compound	case	functional	remark	result
S + Pd system (two neutral atoms in free space)	collision treated classically, repulsive wall only, lowest state found, as a function of relative translational energy	scalar-relativistic r2SCAN	not checked against measurements	momentum-transfer cross section (at 100 eV) 3.64 Å²; momentum-transfer cross section (at 300 eV) 2.33 Å²; momentum-transfer cross section (at 1000 eV) 1.23 Å²; momentum-transfer cross section (at 3000 eV) 0.596 Å²
CH2CCH on W(110)	-	rev-vdW-DF2	-	shortest bond from adsorbate C to surface W 2.13 Å; longest C-H bond length within the adsorbate 1.10 Å; longest C-C bond length within the adsorbate 1.45 Å
clean TiN(100) surface	reaction Mo(cht)(CO)3 → Mo(cht)(CO)2* + CO* (Mo(cht)(CO)3 = tricarbonyl(cycloheptatriene)molybdenum) at a full inhibitor layer of butylphosphonic acid (bound by BuPO3H2 → PC4H10O3* + ½ H2; 5.6 per nm²), less one molecule per cell,, A = 1.78 nm² per cell	rev-vdW-DF2//r2SCAN+rVV10	not checked against measurements; a surface atom is drawn up, over an unknown barrier; from a constrained structure, not a true saddle	transition-state energy (relative to the separated reactants) 8.37 eV; shift of the transition-state energy by the inhibitor (inhibited less uninhibited surface, each at its best site) 8.96 eV
otherwise hydrogen-covered GaN(0001) surface	reaction Al(CH3)3(g) + NH2* → NH(Al(CH3)2)* + CH4(g) (exchange with a surface group; the two bonds swap partners) at a surface Ga atom, H-covered to 0.75 monolayer, next to an H-covered Ga, 1.05 nm² periodic surface cell	ωB97M-V//r2SCAN+rVV10	not checked against measurements; other bonds change too; the surface rearranged as it relaxed	activation barrier (from the start of the path) 2.01 eV; transition-state energy (relative to the separated reactants) -0.43 eV; reverse barrier (from the adsorbed products) 1.60 eV